compound, space group, theory, computed band gap Eg [eV]
Rb2LiRhF6, Fm-3m, WC, 1.90